crystal	system	theory	remark	areal density of contacts from the film's Sc to the electrode's W [per nm²]	shortest length of contacts from the film's Sc to the electrode's W [Å]	mean length of contacts from the film's Sc to the electrode's W [Å]
wurtzite Ga0.67Sc0.33N(0001) capacitor with N-terminated WN(0001) electrodes under short-circuit boundary conditions	8 cation planes thick, ordered alloy with zigzag chains of the rarer cation, NiAs-type WN strained to fit the film, abrupt single-domain model, at the interface that the polarization points away from	r²SCAN+rVV10	not checked against measurements; an electrode reconstructed	10.6	3.61	3.72